Q: What does r2SCAN+rVV10//rev-vdW-DF2 give for cyclo[C(CHCH)CHCHCHCHCH]_ads → cyclo[C(CHCH)CCHCHCHCH]_ads + H_ads at the ruthenium (10-15) surface (remark: the same calculation in rev-vdW-DF2 missed its lab check)?
A: The Ea from the adsorbed reactant is 0.72 eV.

Task: estimate the RPBE//rev-vdW-DF2 result for the reaction Mo(CH2CHCH2)Cp(CO)2* → Mo(CH2CHCH2)Cp(CO)* + CO* on Mo(110) precovered with 4.6 O per nm² (1.75 nm² cell).
Answer: Ea from the adsorbed reactant 0.19 eV, transition-state energy referenced to the vapour-phase reactant -1.39 eV and ΔΔE_TS (covered − clean, each vs. gas phase) 0.54 eV